Task: estimate the PBE result for Cs₂AgBiIBr₅ (space group I4mm, #107) (remark: doubtful: it includes the strain energy of another functional's geometry).
Answer: energy of mixing ΔE_mix (reference states: Cs₂AgBiBr₆ and Cs₂AgBiI₆, both in space group Fm3̄m) 4.836 meV/atom